DFT results

With rev-vdW-DF2, we obtain for HCl adsorbed on Si-terminated IrSi(011) (axes b < a < c) precovered with 5.1 OH per nm² (1.57 nm² of surface per periodic cell) a Cl–H bond length in the adsorbate of 1.35 angstrom.